First-principles data

In experiments on ZnS (sphalerite, F-43m), the static permittivity is 7.9 (at radio frequency).
Task: estimate the PBEsol result for wurtzite ZnS (P63mc).
Answer: static dielectric constant ε_0 8.8

Task: estimate the PBE result for K4BeP2 (R-3m) (remark: doubtful).
Answer: static dielectric constant ε_0 8.8

Measurements on CdS (wurtzite, zincblende) find a static permittivity of 8.9 (300 K).
Task: estimate the PBEsol result for CdS (P63/mmc) (remark: doubtful).
Answer: static dielectric constant ε_0 30.2

Task: estimate the PBE+D3(BJ) result for WMoS4 (P-6m2) (+2.4% biaxial strain in the (0001) plane) (remark: doubtful).
Answer: static dielectric constant ε_0 12.6